First-principles data

Crystal; Symmetry; Case; Functional; Remark; Result
intermetallic Ti2NbZn; P4/mmm; neutral zinc antisite on the titanium site, 32 atoms per supercell; HSE12s; -; density of states within about 0.4 eV of the Fermi level 0.755 states/eV per atom
Sr2Zn2As3 (strontium zinc arsenide); C2/m; -; r2SCAN+D4; -; "theoretical widest gap near the Fermi level 0.355 eV; theoretical gap between filled and empty levels 0.355 eV"
Cu2SnCl6 (copper tin chloride); R3; 2D sheet, thickness 1 layer; LDA; doubtful: it includes the strain energy of another functional's geometry; energy of formation -0.8 eV per atom
NiTa2O6 (nickel tantalum oxide); P4_2/mnm; ruthenium dopant on a nickel site, substitution level 1/4; r²SCAN; -; "theoretical widest gap near the Fermi level 0.823 eV; theoretical gap between filled and empty levels 0.656 eV"
intermetallic Y2IrGa3; P6_3/mmc; germanium dopant on a gallium site, substitution level 1/18; BLYP; -; density of states within about 0.4 eV of the Fermi level 0.616 states/eV per atom
KAg2PSe4; I-42m; (100) surface, 3.4 Å film; MS0; doubtful: it includes the strain energy of another functional's geometry; surface energy 0.1 J/m²
CaMnF6 (calcium manganese fluoride); Fm-3m; (001) facet, film thickness 8.1 Å; HSE; -; electron affinity 5.8 eV
IrB (iridium boride); Pnma; (100) facet, film thickness 11.5 Å; LDA; -; work function 4.9 eV
intermetallic Pt3CuAl2; P4/mmm; silver dopant on a copper site, substitution level 1/4; GGA-PBEsol; -; density of states within about 0.4 eV of the Fermi level 0.306 states/eV per atom
Bi3InSe6 (bismuth indium selenide); Cm; germanium dopant on a bismuth site (site 1 of 3), substitution level 1/9; rVV10; doubtful: the moment doesn't fit the electron count, so bands are partly filled on this k-mesh; "net spin moment of the cell 0.555 μB; largest spin moment on one atom 0.062 μB"
intermetallic FeCo5; Cmmm; (010) facet, film thickness 5.3 Å; GGA-PBEsol; -; "density of states within about 0.2 eV of the Fermi level 1.430 states/eV per atom; spin polarisation near the Fermi level -76.97 %; largest spin moment on one atom 2.461 μB"
PtS2; R-3m; sheet, 2 layers; GW (G0W0 from r2SCAN); -; theoretical smallest direct gap 2.677 eV
SrPuO4 (strontium plutonium oxide); R-3m; phosphorus dopant on an oxygen site (4-fold site), substitution level 1/16; r2SCAN+SOC; doubtful; density of states within about 0.4 eV of the Fermi level 0.379 states/eV per atom
Y2CuTe; Cmcm; (001) surface, 8.7 Å film; GGA-PBEsol; -; surface energy 1.1 J/m²
Nb2S3Se5W2; Pm; neutral vacant selenium site (site 3 of 5), 24 atoms per supercell; HSE06+D3(BJ); -; density of states within about 0.4 eV of the Fermi level 0.281 states/eV per atom
MgTi2C (magnesium titanium carbide); P6_3/mmc; neutral vacant magnesium site, 32 atoms per supercell; GGA-PBEsol; -; density of states within about 0.4 eV of the Fermi level 0.762 states/eV per atom